Simulation summary

crystal	space group	system	functional	remark	result
C segregated to the Σ17 (530)[001] symmetrical tilt grain boundary in body-centered cubic W	-	1.14 solutes per nm² of boundary	RPBE	the same calculation in r2SCAN missed its lab check	energy change on moving the solute from its most stable bulk W site to the most stable segregation site (negative if bound) -2.51 eV
SiHI2_ad on the CoSi(100) facet terminated by both Co and Si and already bearing CO at a surface density of 3.4 nm⁻²	-	A = 1.17 nm²	RPBE//rev-vdW-DF2	the same calculation in rev-vdW-DF2 missed its lab check on clean surfaces	formation energy relative to HI(g), SiH4(g) and H2(g) -2.25 eV; weakening of adsorption relative to the clean surface (positive if weaker) 0.23 eV
ZrC	Fm-3m	Bi migration by the vacancy mechanism, on Zr's site, paired with a vacancy of Zr	r²SCAN	-	net atomic charge of Bi from Bader analysis, lowest-energy state 0.58 e; magnetic moment of Bi in the lowest-energy state 0 μ_B; ground-state relaxation volume 1.3 Å^3; shortest Bi-C distance in the lowest-energy state 2.49 Å
gaseous SiH2(NMe2)2	-	name: bis(dimethylamino)silane	binary-encounter-Bethe (BEB) theory on G0W0 levels//ωB97X-D3(BJ)	not checked against measurements	total ionization cross section at an incident electron energy of 10 eV 0.434 Å²; total ionization cross section at an incident electron energy of 12 eV 1.08 Å²; total ionization cross section at an incident electron energy of 15 eV 3.05 Å²; total ionization cross section at an incident electron energy of 20 eV 7.80 Å²; total ionization cross section at an incident electron energy of 30 eV 14.7 Å²; total ionization cross section at an incident electron energy of 50 eV 20.2 Å²
Cl-covered Ru(10-10) at a coverage of 6.5 Cl atoms/nm², starting from the clean surface	-	cell area 0.92 nm²	r²SCAN+rVV10	from a provisional projection; r2SCAN+rVV10's magnetism here may be an artefact	mean ICOHP per Cl–Ru bond, added Cl with 3 Ru neighbours -1.85 eV; mean BO(Cl–Ru) by ICOBI, added Cl bonded to 3 Ru 0.26
the reaction CH3CCH* → CH2CCH* + H* on Hf/N-terminated HfN(100)	-	-	rev-vdW-DF2	not checked against measurements	reaction energy with each species adsorbed separately -0.27 eV
a-In-Zn-O (cation ratio In:Zn = 1:1)	-	In atom (neighbours O at 2.12, 2.13, 2.18, 2.25, 2.35 and 2.46 Å; nearest metal Zn at 3.00 Å; 5.98 Å from the defect) at an O vacancy holding one H (charge 0; as H on metal; the missing O was bonded to 2 In and 1 Zn; nearest metals Zn at 1.9 Å, In at 2.1 Å, In at 2.9 Å, In at 3.2 Å and In at 3.4 Å)	r²SCAN	not checked against measurements; a learned potential made the glass; it may ionize in a larger cell; this method's Ga and In couplings were 30 to 70% too small in two measured radicals; the isotropic part lacks core polarization; this form is never the stable one in HSE06	a_iso(¹¹⁵In) 101 MHz; smallest-magnitude principal value of the ¹¹⁵In hyperfine tensor 100 MHz; middle eigenvalue of the In-115 hyperfine matrix (ordered by magnitude) 101 MHz; principal value of A(¹¹⁵In) with the largest magnitude 101 MHz
Te-site-doped ZnTe (F-43m) with 5.6×10²⁰ I atoms per cm³ (3.12% of that sublattice)	-	neutral dopants in a periodic supercell, lattice constants fixed at the undoped r2SCAN+rVV10 values, without SOC	r²SCAN	not checked against measurements	free-electron-to-donor ratio n/ND 1